1. diamond cubic Si (space group Fd-3m, No. 227), Al–Au complex (Al_Si–Au_Si), μ_tot(q = 0) = 2 μB, μ_tot(q = -1) = 1 μB: DFT-HSE06 (remark: the spin is unsure) (0/−) charge transition level above the VBM 0.58 eV, (0/−) charge transition level below the CBM 0.56 eV
2. O-site N in amorphous In-Ga mixed oxide ([In]:[Ga] = 1:5), O site originally coordinated by three Ga atoms at 1.84, 1.90 and 1.98 Å: DFT-HSE06 (remark: a learned potential made the glass; not checked against measurements, and a related check on crystals missed; the RPA puts such levels lower in energy; one site in one model; includes a lasting rearrangement of the glass) (+/−) charge transition level below the CBM 1.02 eV